Relaxed structures from a DFT study of Si on Al's site at the Al core of the 30° Shockley partial in AlAs (F-43m)

They can include metastable forms and reference structures, such as a clean host or a free molecule. Learned potentials proposed many of the starting structures, and made any amorphous part.

The defect in the perfect supercell (Al287As288Si, charge -1), relaxed in r2SCAN:
576
Lattice="20.8685 -19.675 0 20.8685 19.675 0 0 0 16.0646" pbc="T T T"
As 20.871 -17.214 0
Al 23.188 -16.396 0
As 16.228 -13.941 0.001
As 23.184 -13.938 0
Al 18.547 -13.12 0
Al 25.503 -13.117 -0.001
As 11.593 -10.662 0
As 18.545 -10.66 0.001
As 25.497 -10.661 0.001
Al 13.911 -9.84 0
Al 20.865 -9.84 0.001
As 13.911 -7.38 0
As 20.863 -7.38 0.001
As 27.815 -7.382 0.002
Al 9.276 -6.56 0
Al 16.23 -6.559 0
Al 23.184 -6.563 0.001
As 9.277 -4.1 0
As 16.231 -4.099 0
As 23.186 -4.102 0
As 30.129 -4.141 0.001
As 37.127 -4.078 0.027
Al 4.64 -3.28 0
Al 11.595 -3.278 0
Al 18.55 -3.279 0
Al 32.437 -3.314 0.013
As 4.641 -0.821 0.001
As 11.595 -0.819 0
As 18.55 -0.82 0
As 25.507 -0.826 0
As 39.428 -0.813 -0.001
Al 0.005 0.002 0
Al 6.958 0.001 0
Al 13.913 0.004 0
Al 20.87 -0.001 0
Al 27.829 -0.01 -0.001
As 34.78 2.447 -0.001
As 6.957 2.458 0
As 13.912 2.462 0
As 20.869 2.458 0
As 27.826 2.452 0
Al 9.274 3.283 0
Al 16.23 3.284 0.001
Al 23.188 3.277 0
Al 37.097 3.273 -0.001
As 9.271 5.737 -0.001
As 16.23 5.741 0.001
As 23.187 5.736 0
As 30.143 5.731 0
Al 18.549 6.559 0.003
Al 25.506 6.555 0
Al 32.461 6.552 0
As 18.552 9.014 0.006
As 25.507 9.015 0
Al 20.868 9.839 0.001
Al 27.825 9.834 0
As 13.904 12.284 0.015
As 20.881 12.297 0.007
As 27.828 12.294 0
Al 23.194 13.115 0.003
As 23.193 15.575 0
Al 18.565 16.404 0.011
Al 19.708 -16.398 2.008
As 19.706 -13.938 2.009
As 26.665 -13.936 2.008
Al 15.069 -13.121 2.008
Al 22.025 -13.118 2.008
As 15.069 -10.66 2.008
As 22.022 -10.659 2.009
As 28.983 -10.653 2.003
Al 10.434 -9.841 2.008
Al 17.387 -9.839 2.009
Al 24.343 -9.839 2.008
Al 31.308 -9.828 1.998
As 10.436 -7.381 2.008
As 17.387 -7.379 2.009
As 24.34 -7.381 2.011
As 31.273 -7.373 1.983
Al 12.753 -6.559 2.008
Al 19.706 -6.56 2.009
Al 26.664 -6.567 2.003
Al 33.584 -6.552 2.001
As 5.801 -4.101 2.008
As 12.754 -4.099 2.008
As 19.708 -4.1 2.009
As 26.66 -4.105 2.01
As 33.629 -4.097 2.012
Al 8.118 -3.279 2.008
Al 15.072 -3.278 2.008
Al 22.029 -3.282 2.008
Al 28.986 -3.299 1.998
Al 35.952 -3.275 2.015
As 1.164 -0.82 2.009
As 8.119 -0.82 2.009
As 15.072 -0.819 2.008
As 22.028 -0.822 2.008
As 28.987 -0.833 2.006
As 35.939 -0.816 2.009
Al 3.481 0 2.009
Al 10.437 0.003 2.008
Al 17.391 0.002 2.009
Al 24.349 -0.005 2.007
Al 31.308 -0.016 2
Al 38.259 -0.005 2.006
As 31.304 2.448 2.006
As 3.48 2.459 2.009
As 10.436 2.462 2.008
As 17.39 2.461 2.009
As 24.347 2.455 2.008
As 38.258 2.457 2.008
Al 5.798 3.281 2.008
Al 12.753 3.289 2.007
Al 19.71 3.279 2.009
Al 26.667 3.273 2.007
Al 33.622 3.27 2.005
As 12.75 5.747 2.003
As 19.709 5.737 2.01
As 26.666 5.734 2.008
As 33.62 5.732 2.007
Al 8.116 6.566 2.006
Al 15.068 6.574 2.005
Al 22.028 6.557 2.009
Al 28.984 6.552 2.007
As 15.066 9.034 1.995
As 22.029 9.016 2.01
As 28.984 9.013 2.008
Al 24.347 9.835 2.009
Al 17.387 9.857 2.005
As 17.398 12.311 1.99
As 24.353 12.294 2.011
Al 19.711 13.112 2.014
Al 26.669 13.114 2.01
As 19.724 15.573 2.014
Al 22.036 16.394 2.011
As 20.869 -17.218 4.016
Al 23.187 -16.397 4.016
As 16.229 -13.939 4.016
As 23.186 -13.938 4.016
Al 18.547 -13.119 4.016
Al 25.506 -13.116 4.016
As 11.592 -10.661 4.016
As 18.546 -10.659 4.017
As 25.504 -10.658 4.016
Al 13.91 -9.84 4.016
Al 20.865 -9.839 4.017
Al 27.827 -9.838 4.012
As 13.911 -7.38 4.016
As 20.863 -7.38 4.017
As 27.82 -7.38 4.017
Al 9.278 -6.56 4.016
Al 16.229 -6.559 4.016
Al 23.184 -6.562 4.016
Al 30.144 -6.567 4.005
As 9.278 -4.1 4.016
As 16.23 -4.099 4.016
As 23.185 -4.101 4.017
As 30.141 -4.105 4.015
As 37.103 -4.104 4.021
Al 4.643 -3.28 4.018
Al 11.596 -3.278 4.016
Al 18.549 -3.278 4.016
Al 25.506 -3.285 4.016
Al 32.461 -3.287 4.017
As 4.642 -0.821 4.017
As 11.596 -0.819 4.016
As 18.55 -0.819 4.017
As 25.507 -0.824 4.016
As 32.462 -0.825 4.016
As 39.42 -0.823 4.016
Al 0 -0.003 4.016
Al 6.959 0.002 4.017
Al 13.914 0.005 4.016
Al 20.87 -0.001 4.017
Al 27.829 -0.01 4.013
Al 34.78 -0.004 4.016
As 6.958 2.46 4.016
As 13.912 2.464 4.015
As 20.869 2.458 4.017
As 27.826 2.452 4.015
As 34.779 2.457 4.017
Al 9.276 3.284 4.016
Al 16.23 3.287 4.016
Al 23.189 3.276 4.016
Al 30.145 3.27 4.014
Al 37.098 3.275 4.016
As 9.275 5.741 4.015
As 16.227 5.746 4.014
As 23.188 5.736 4.017
As 30.143 5.731 4.015
Al 11.594 6.566 4.014
Al 18.547 6.564 4.016
Al 25.507 6.554 4.017
Al 32.461 6.553 4.015
As 11.59 9.022 4.013
As 18.545 9.021 4.013
As 25.507 9.014 4.017
Al 13.908 9.844 4.01
Al 20.865 9.837 4.017
Al 27.826 9.833 4.016
As 13.909 12.302 4.001
As 20.876 12.296 4.02
As 27.83 12.293 4.016
Al 16.237 13.11 4.002
Al 23.191 13.114 4.019
As 23.196 15.574 4.019
Al 18.552 16.391 4.015
Al 19.708 -16.399 6.024
As 19.707 -13.939 6.024
As 26.665 -13.936 6.024
Al 15.07 -13.12 6.024
Al 22.026 -13.118 6.024
As 15.069 -10.66 6.024
As 22.025 -10.659 6.024
As 28.983 -10.655 6.024
Al 10.434 -9.841 6.024
Al 17.387 -9.839 6.024
Al 24.347 -9.839 6.024
As 10.436 -7.381 6.024
As 17.387 -7.379 6.024
As 24.342 -7.38 6.024
As 31.301 -7.376 6.024
Al 12.753 -6.559 6.024
Al 19.705 -6.559 6.024
Al 26.665 -6.563 6.024
Al 33.625 -6.565 6.025
As 5.804 -4.101 6.024
As 12.754 -4.099 6.024
As 19.707 -4.099 6.024
As 26.664 -4.102 6.024
As 33.622 -4.103 6.025
Al 8.12 -3.279 6.024
Al 15.072 -3.277 6.024
Al 22.027 -3.281 6.024
Al 28.987 -3.288 6.024
Al 35.941 -3.286 6.024
As 1.162 -0.822 6.024
As 8.119 -0.82 6.024
As 15.072 -0.817 6.024
As 22.029 -0.822 6.024
As 28.984 -0.826 6.024
As 35.94 -0.824 6.024
Al 3.479 -0.001 6.024
Al 10.437 0.004 6.024
Al 17.391 0.004 6.024
Al 24.35 -0.004 6.024
Al 31.304 -0.008 6.024
Al 38.258 -0.006 6.024
As 3.479 2.458 6.024
As 10.436 2.462 6.024
As 17.389 2.464 6.024
As 24.348 2.456 6.024
As 31.302 2.454 6.024
As 38.258 2.456 6.024
Al 5.798 3.281 6.024
Al 12.754 3.286 6.024
Al 19.709 3.281 6.024
Al 26.668 3.272 6.024
Al 33.62 3.276 6.024
As 12.752 5.743 6.024
As 19.707 5.74 6.024
As 26.666 5.732 6.024
As 33.619 5.736 6.024
Al 8.117 6.562 6.024
Al 15.069 6.568 6.024
Al 22.027 6.557 6.024
Al 28.985 6.551 6.024
As 15.068 9.027 6.024
As 22.027 9.015 6.024
As 28.985 9.012 6.024
Al 10.436 9.841 6.024
Al 17.389 9.841 6.025
Al 24.346 9.834 6.024
As 17.385 12.299 6.025
As 24.354 12.294 6.024
Al 19.706 13.112 6.024
Al 26.67 13.114 6.024
As 19.713 15.573 6.024
Al 22.03 16.392 6.024
As 20.869 -17.218 8.033
Al 23.187 -16.397 8.033
As 16.229 -13.939 8.032
As 23.186 -13.938 8.032
Al 18.547 -13.119 8.032
Al 25.506 -13.116 8.033
As 11.592 -10.661 8.033
As 18.546 -10.659 8.032
As 25.504 -10.658 8.033
Al 13.91 -9.84 8.033
Al 20.865 -9.839 8.032
Al 27.827 -9.838 8.037
As 13.911 -7.38 8.033
As 20.863 -7.38 8.031
As 27.82 -7.38 8.032
Al 9.278 -6.56 8.032
Al 16.229 -6.559 8.033
Al 23.184 -6.562 8.032
Al 30.144 -6.567 8.044
As 9.278 -4.1 8.033
As 16.23 -4.099 8.032
As 23.185 -4.101 8.032
As 30.141 -4.105 8.034
As 37.103 -4.104 8.028
Al 4.643 -3.28 8.031
Al 11.596 -3.278 8.033
Al 18.549 -3.278 8.033
Al 25.506 -3.285 8.033
Al 32.461 -3.287 8.033
As 4.642 -0.821 8.032
As 11.596 -0.819 8.032
As 18.55 -0.819 8.032
As 25.507 -0.824 8.033
As 32.462 -0.825 8.033
As 39.42 -0.823 8.033
Al 0 -0.003 8.033
Al 6.959 0.002 8.032
Al 13.914 0.005 8.033
Al 20.87 -0.001 8.032
Al 27.829 -0.01 8.036
Al 34.78 -0.004 8.033
As 6.958 2.46 8.032
As 13.912 2.464 8.034
As 20.869 2.458 8.032
As 27.826 2.452 8.034
As 34.779 2.457 8.032
Al 9.276 3.284 8.033
Al 16.23 3.287 8.033
Al 23.189 3.276 8.033
Al 30.145 3.27 8.035
Al 37.098 3.275 8.033
As 9.275 5.741 8.034
As 16.227 5.746 8.035
As 23.188 5.736 8.032
As 30.143 5.732 8.034
Al 11.594 6.566 8.035
Al 18.547 6.564 8.033
Al 25.507 6.554 8.032
Al 32.461 6.553 8.034
As 11.59 9.022 8.036
As 18.545 9.021 8.036
As 25.507 9.014 8.032
Al 13.908 9.844 8.039
Al 20.865 9.837 8.032
Al 27.826 9.833 8.032
As 13.909 12.302 8.048
As 20.876 12.296 8.029
As 27.83 12.293 8.032
Al 16.237 13.11 8.048
Al 23.191 13.114 8.03
As 23.196 15.574 8.03
Al 18.552 16.391 8.034
Al 19.708 -16.398 10.041
As 19.706 -13.938 10.04
As 26.665 -13.936 10.041
Al 15.069 -13.121 10.041
Al 22.025 -13.118 10.04
As 15.069 -10.66 10.04
As 22.022 -10.659 10.039
As 28.983 -10.653 10.046
Al 10.434 -9.841 10.041
Al 17.387 -9.839 10.04
Al 24.343 -9.839 10.041
As 10.436 -7.381 10.041
As 17.387 -7.379 10.04
As 24.34 -7.381 10.038
Al 12.753 -6.559 10.041
Al 19.706 -6.56 10.04
Al 26.664 -6.567 10.046
Al 33.584 -6.552 10.048
As 5.801 -4.101 10.04
As 12.754 -4.099 10.041
As 19.708 -4.1 10.04
As 26.661 -4.105 10.039
As 33.629 -4.097 10.038
Al 8.118 -3.279 10.04
Al 15.072 -3.278 10.041
Al 22.029 -3.282 10.041
Al 35.952 -3.275 10.034
As 1.164 -0.82 10.04
As 8.119 -0.82 10.04
As 15.072 -0.819 10.04
As 22.028 -0.822 10.04
As 28.987 -0.833 10.043
As 35.939 -0.816 10.04
Al 3.481 0 10.04
Al 10.437 0.003 10.04
Al 17.391 0.002 10.04
Al 24.349 -0.005 10.042
Al 31.308 -0.016 10.049
Al 38.259 -0.005 10.043
As 31.304 2.448 10.043
As 3.48 2.459 10.04
As 10.436 2.462 10.041
As 17.39 2.461 10.04
As 24.347 2.455 10.041
As 38.258 2.457 10.041
Al 5.798 3.281 10.041
Al 12.753 3.289 10.042
Al 19.71 3.279 10.04
Al 26.667 3.273 10.042
Al 33.622 3.27 10.044
As 12.75 5.747 10.046
As 19.709 5.737 10.039
As 26.666 5.734 10.041
As 33.62 5.732 10.041
Al 8.116 6.566 10.043
Al 15.068 6.574 10.044
Al 22.028 6.557 10.04
Al 28.984 6.552 10.041
As 22.029 9.016 10.039
As 28.984 9.013 10.041
Al 24.347 9.835 10.04
Al 17.387 9.858 10.044
As 24.353 12.294 10.038
Al 19.711 13.112 10.035
Al 26.669 13.114 10.039
As 19.724 15.573 10.035
Al 22.036 16.394 10.038
Al 31.308 -9.828 10.051
As 31.273 -7.373 10.066
Al 28.986 -3.299 10.051
As 15.066 9.034 10.054
As 17.398 12.311 10.059
As 20.871 -17.214 12.048
Al 23.188 -16.396 12.049
As 16.228 -13.941 12.048
As 23.184 -13.938 12.048
Al 18.547 -13.12 12.048
Al 25.503 -13.117 12.049
As 11.593 -10.662 12.049
As 18.546 -10.66 12.048
As 25.497 -10.661 12.047
Al 13.911 -9.84 12.049
Al 20.865 -9.84 12.048
As 13.911 -7.38 12.049
As 20.863 -7.38 12.048
As 27.815 -7.382 12.047
Al 9.276 -6.56 12.049
Al 16.23 -6.559 12.049
Al 23.184 -6.563 12.048
As 9.277 -4.1 12.049
As 16.231 -4.099 12.049
As 23.186 -4.102 12.049
As 30.129 -4.141 12.048
As 37.127 -4.077 12.022
Al 4.64 -3.28 12.049
Al 11.595 -3.278 12.049
Al 18.55 -3.279 12.049
Al 32.437 -3.315 12.036
As 4.641 -0.821 12.048
As 11.595 -0.819 12.048
As 18.55 -0.82 12.048
As 25.507 -0.826 12.049
As 39.428 -0.812 12.05
Al 0.005 0.002 12.049
Al 6.958 0 12.048
Al 13.913 0.004 12.048
Al 20.87 -0.001 12.049
Al 27.829 -0.01 12.05
As 34.78 2.447 12.05
As 6.957 2.458 12.049
As 13.912 2.462 12.049
As 20.869 2.458 12.049
As 27.826 2.452 12.049
Al 9.274 3.283 12.049
Al 16.23 3.284 12.048
Al 23.188 3.277 12.049
As 16.23 5.741 12.048
As 23.187 5.736 12.049
As 30.143 5.731 12.049
Al 18.549 6.559 12.046
Al 25.506 6.555 12.049
Al 32.461 6.552 12.049
As 18.552 9.014 12.043
As 25.506 9.015 12.049
Al 20.868 9.839 12.048
Al 27.825 9.834 12.049
As 13.904 12.284 12.034
As 20.881 12.297 12.043
As 27.828 12.294 12.048
Al 23.194 13.115 12.046
As 23.193 15.575 12.049
Al 18.565 16.404 12.038
Al 27.816 -9.836 12.058
Al 25.51 -3.288 12.052
As 32.469 -0.846 12.054
Al 34.79 -0.019 12.065
Al 30.146 3.269 12.051
Al 37.097 3.273 12.05
As 9.271 5.737 12.05
Al 11.584 6.575 12.054
As 11.563 9.025 12.076
Al 13.881 9.825 12.071
Al 16.217 13.138 12.094
Al 30.165 -6.623 12.16
Al 19.71 -16.396 14.057
As 19.707 -13.936 14.057
As 26.661 -13.941 14.057
Al 15.069 -13.121 14.057
Al 22.026 -13.117 14.057
As 15.069 -10.661 14.057
As 22.022 -10.659 14.057
As 28.976 -10.663 14.057
Al 17.388 -9.84 14.057
Al 24.342 -9.84 14.057
Al 31.259 -9.715 14.057
As 10.435 -7.381 14.057
As 17.388 -7.38 14.057
As 24.337 -7.381 14.057
As 31.48 -7.316 14.057
Al 12.753 -6.559 14.057
Al 19.707 -6.56 14.057
Al 26.663 -6.574 14.057
Si 34.919 -6.101 14.057
As 5.801 -4.101 14.057
As 12.754 -4.1 14.057
As 19.708 -4.1 14.057
As 26.668 -4.109 14.057
As 33.605 -4.09 14.057
Al 8.118 -3.279 14.057
Al 15.072 -3.278 14.057
Al 22.029 -3.283 14.057
Al 28.997 -3.296 14.057
Al 35.956 -3.343 14.057
As 1.164 -0.822 14.057
As 8.118 -0.82 14.057
As 15.072 -0.819 14.057
As 22.028 -0.822 14.057
As 28.985 -0.831 14.057
As 35.961 -0.846 14.057
Al 3.48 -0.002 14.057
Al 10.436 0.003 14.057
Al 17.391 0.002 14.057
Al 24.35 -0.005 14.057
Al 31.306 -0.02 14.057
Al 38.257 0.001 14.057
As 31.305 2.445 14.057
As 3.478 2.456 14.057
As 10.435 2.46 14.057
As 17.39 2.461 14.057
As 24.347 2.455 14.057
As 38.262 2.461 14.057
Al 5.795 3.278 14.057
Al 12.752 3.286 14.057
Al 19.709 3.28 14.057
Al 26.667 3.273 14.057
Al 33.623 3.269 14.057
As 12.75 5.742 14.057
As 19.708 5.739 14.057
As 26.666 5.734 14.057
As 33.62 5.732 14.057
Al 8.11 6.565 14.057
Al 15.068 6.561 14.057
Al 22.027 6.558 14.057
Al 28.984 6.552 14.057
As 15.08 9.017 14.057
As 22.028 9.017 14.057
As 28.984 9.013 14.057
Al 17.405 9.835 14.057
Al 24.346 9.836 14.057
Al 31.302 9.834 14.057
As 17.429 12.28 14.057
As 24.352 12.295 14.057
Al 19.729 13.111 14.057
Al 26.668 13.114 14.057
As 19.712 15.575 14.057
Al 22.027 16.392 14.057
Al 30.166 -6.623 15.954
Al 34.79 -0.018 16.049
As 11.563 9.025 16.038
Al 13.881 9.825 16.042
Al 16.217 13.138 16.021
Al 27.816 -9.836 16.056
Al 25.51 -3.288 16.061
As 32.469 -0.845 16.059
Al 30.146 3.269 16.063
Al 11.585 6.575 16.059
